At the r2SCAN level, an O atom (bonded to 3 In and 1 Zn at 2.03 to 2.20 Å) in amorphous phase of InGaZnO4 (3 K/ps quench) (pristine structure from quench run 2) (remark: such values missed their lab check; a learned potential made the glass) shows a nuclear quadrupole coupling constant C_Q of ¹⁷O of -2.36 MHz and a η (EFG) of 0.51.